The (Li$_{\mathrm{Mg}}$ + B$_{\mathrm{Mg}}$) complex in magnesium oxide (MgO) (charge -1, spin 1/2, about Cs symmetry, nucleus: Mg with 6 O at 2.04 to 2.14 Å and 1 B at 2.51 Å, 2.51 Å from the atom with the most spin, mean of 2 alike) was studied in r²SCAN on HSE06 geometries, where its ²⁵Mg quadrupolar coupling constant C$_{Q}$ equals -1.60 MHz and its Voronoi atomic spin population ρ equals 0.006 electrons.
Within r²SCAN with a full core hole, an O atom (of a hydroxyl; neighbours In at 2.14 Å (which has 5 O), In at 2.28 Å (5 O), In at 2.34 Å (6 O); H at 1.027 Å; 1.03 Å from the defect) at interstitial H (charge +1; as a hydroxyl; nearest metals In at 2.6 Å, In at 2.7 Å, In at 2.7 Å, In at 2.9 Å and In at 2.9 Å) in amorphous In$_{2}$O$_{3}$ (a-In$_{2}$O$_{3}$) (remark: such values missed their lab check; a learned potential made the glass) is found to have an O K-edge onset energy relative to that of the same atom in the defect-free cell of 1.64 eV and an O K-edge NEXAFS centroid shift referenced to the same atom without the defect of 0.99 eV.
Cu occupying Sc sites at the coincidence-lattice interface of Al$_{3}$Sc(111) against Ta-terminated TaN(0001) (WC structure) (1 solute per 0.87 nm², 1:4 surface unit cell match, twist angle 0°, TaN strain -1.6% and -1.6%) was studied in r2SCAN (remark: not checked against measurements; an idealized interface, with no sites tried inside the TaN), where its minimum segregation energy over all sites, relative to a substitutional site in bulk Al$_{3}$Sc (negative if bound) equals -0.62 eV.
Within r²SCAN+rVV10, one N2 molecule in non-crystalline As$_{2}$Se$_{3}$ (TS geometry at one supercell's bottleneck, centred 2.19 Å from the nearest atom of the empty host, with a closest N–As contact of 2.99 Å) (remark: a learned potential made the glass; what the saddle joins is unconfirmed; the barrier is only a lower bound for its path) is found to have a highest harmonic normal-mode frequency of the gas species with the glass network fixed of 2450 1/cm, a 2nd highest harmonic normal-mode frequency of the gas species with the glass network fixed of 190 1/cm, a 3rd highest guest harmonic frequency in the frozen-host approximation of 160 1/cm, a 4th highest harmonic frequency from the guest-only partial Hessian of 140 1/cm and a 5th highest harmonic frequency from the guest-only partial Hessian of 120 1/cm.
Within PBE0-D3(BJ) on r²SCAN+rVV10 geometries, the reaction Si-CH3 + HBr → Si-Br + CH4 of one molecule with one Si-CH3 bond in organosilicate glass (SiCOH) with CH3/Si = 1/3 (Si$_{30}$C$_{10}$O$_{55}$H$_{30}$ model) (one typical bond, r = 1.83 Å, θ(Si–C–X) = 110°/111°/111°, nearest neighbors of attacked Si: 3 O and 1 C, of leaving C: 3 H and 1 Si) (remark: barely checked against measurements; the glass is a bond-switching model; probably about 0.2 eV too low, to judge by coupled cluster on molecules) is found to have a TS energy (relative to the isolated molecule and bare glass) of 1.82 eV and a reaction barrier measured from the molecule's most stable state beside the bond of 1.94 eV.
The (V$_{\mathrm{La}}$ + Si$_{\mathrm{La}}$) complex in A-type lanthanum oxide (charge -1, spin 1/2, about C1 symmetry, nucleus: La with 7 O at 2.35 to 2.67 Å, 2.49 Å from the atom with the most spin, mean of 2 alike) was studied in PBEsol on HSE06 geometries (remark: this charge is never the stable one; the isotropic part lacks core polarization), where its A$_{iso}$(¹³⁹La) equals -26.1 MHz and its b(¹³⁹La) (A∥ = a$_{iso}$ + 2b) equals 2.26 MHz.
Within RPBE//r²SCAN+rVV10, structurally rearranged OH-functionalized amorphous SiO$_{2}$ that has adsorbed 1.4 HF molecules per square nanometer (periodic surface cell, 1.45 nm² in area) (remark: a rebuilt layer, which a real surface needn't reach; one patch of a glass that a learned potential made) is found to have a shift of the vacuum level from the unmodified surface, relative to the potential deep in the slab of 0.73 eV.
Within PBEsol on HSE06 geometries, the (Ta$_{\mathrm{Zr}}$ + La$_{\mathrm{Zr}}$) complex in m-zirconia (charge -1, spin 1/2, about C1 symmetry, nucleus: Ta with 7 O at 1.99 to 2.25 Å, part of the defect and with the most spin) (remark: transition-metal guests' couplings missed their lab check; much of the isotropic part may be the PAW potential's error; the PAW potential made test molecules' isotropic parts too large; the orbital term is left out, and may be large; the isotropic part lacks core polarization) is found to have an isotropic hyperfine interaction parameter for tantalum-181 of -226 MHz.
An O atom (bonded to 3 In and 1 Ga; 3.41 Å from the defect) at an O vacancy holding two H (charge +2; as one H on metal and a hydroxyl; the missing O was bonded to 1 In, 1 Ga and 1 Zn; nearest metals Zn at 1.9 Å, Ga at 1.9 Å, In at 2.3 Å, Ga at 3.3 Å and In at 3.7 Å) in a-InGaZnO (In:Ga:Zn = 3:2:1) was studied in HSE06 on r²SCAN geometries (remark: such values missed their lab check; a learned potential made the glass), where its C_Q (e²qQ/h) of ¹⁷O equals 2.84 MHz.
the F dopant at a symmetric tilt grain boundary in bcc W (Σ17, boundary plane (530), rotation axis [001]) (1.14 solute atoms/nm²) was studied in r2SCAN (remark: this method missed its lab check), where its minimum segregation energy over all sites, relative to the most stable bulk W site (negative if bound) equals -3.10 eV.
Within LAK on r²SCAN geometries, an O atom (bonded to 4 In; 3.79 Å from the defect) at interstitial H (charge +1; as a hydroxyl; nearest metals In at 2.6 Å, In at 2.7 Å, In at 2.8 Å, In at 2.9 Å and In at 3.0 Å) in amorphous In-Zn-O with In:Zn = 5:1 (remark: such values missed their lab check; a learned potential made the glass) is found to have a C_Q (e²qQ/h) of ¹⁷O of -3.15 MHz.
The reaction Hf-N-H* + TiCl4 → Hf-N-TiCl3* + HCl (next cycle's ligand exchange; following N-H* + HfCl4 → N-HfCl3* + HCl and then N-HfCl3* + NH3 → N-HfCl2(NH2)* + HCl and then N-HfCl2(NH2)* + NH3 → N-HfCl(NH2)2* + HCl and then N-HfCl(NH2)2* + NH3 → N-Hf(NH2)3* + HCl; the grafted Hf is bonded to one N and two NH2 of the surface) on β-Si$_{3}$N$_{4}$(0001), surface coverage 6.0 NH$_{2}$ nm⁻² and 6.0 NH nm⁻² (slab model with a 1.50 nm² lateral cell) was studied in r²SCAN+rVV10 (remark: this method missed its lab check on barriers; a higher saddle may lie on the way; a lower path may exist; the saddle covers only a later part of the step; the saddle covers only part of the step; the saddle may be that of another motion), where its E$_{b}$,rev referenced to the adsorbed products equals 0.83 eV.